Simulation summary

1. cubic CuMnTi2 (Fm-3m): r²SCAN average Ti Bader charge 1.22 e, average Mn Bader charge -1.26 e, average Cu Bader charge -1.19 e
2. orthorhombic Sn3TlSr4 (Pmm2), 119Sn Mössbauer spectrum: r²SCAN average Mössbauer isomer shift (IS) referenced to CaSnO3 or SnO2 1.98 mm/s
3. tetragonal Zn2Pd9Ti (P4/mmm): r²SCAN Re(ε) at 633 nm -9.0, imaginary permittivity ε″ at 633 nm 38
4. tetragonal Ga12Hf3Sc (P4mm): r²SCAN occupation n_3d per Sc atom 2.1, DOS-weighted average of E − E_F over occupied Sc 3d states -2.13 eV, occupation n_5d per Hf atom 3.4, DOS-weighted average of E − E_F over occupied Hf 5d states -2.80 eV, occupation n_4s per Ga atom 1.0, DOS-weighted average of E − E_F over occupied Ga 4s states -6.58 eV
5. Tl3Bi2PuS6 (C2/m): r2SCAN+rVV10 minimum Pu–S interatomic distance 2.80 Å, minimum Bi–S interatomic distance 2.83 Å, minimum Tl–S interatomic distance 3.19 Å
6. tetragonal GaIn2AgBa (I4mm): r²SCAN minimum Ag–Ga interatomic distance 2.64 Å, minimum Ag–In interatomic distance 2.87 Å, minimum Ba–Ga interatomic distance 3.53 Å
7. Cr2GaC (R-3m): r²SCAN electric field gradient V_zz at Cr 1.41 ×10²¹ V/m², EFG asymmetry parameter η at the Cr site 0.00, absolute value of the nuclear quadrupole coupling constant of chromium 5.13 MHz, position of the highest-frequency peak in the chromium NQR spectrum 2.56 MHz, electric field gradient V_zz at Ga -15.1 ×10²¹ V/m², EFG asymmetry parameter η at the Ga site 0.00
8. tetragonal GaRuEu (P4/nmm): r²SCAN L* (CIELAB colour) 74, colour parameter a* 0.00, CIELAB yellow-blue coordinate b* 0.00, chroma C* 0.00
9. C24H10Br2F8N4 (P-1): HSE calculated band gap 2.81 eV
10. Nb14MoGa (P4/mmm): r²SCAN DOS at E_F 1.15 per eV per atom
11. monoclinic Nb2SbO6 (C2/c): r²SCAN plasma frequency 1.03 eV, √⟨v_F²⟩ 2.08 ×10⁵ m/s, resistivity–mean free path product (ρλ) 103 ×10⁻¹⁶ Ω m², smallest principal plasma frequency 0.63 eV, largest principal plasma frequency 1.39 eV, figure of merit ρλ along the optimal transport axis 61.6 ×10⁻¹⁶ Ω m²
12. monoclinic Zr3Sr2O8 (C2/m): r2SCAN shifted to the HSE06 gap n(589 nm) nearly ⊥ bc 1.86, n at 589 nm along the indicatrix axis 10° from the crystallographic c axis 1.94, RI at 589 nm (along b) 1.95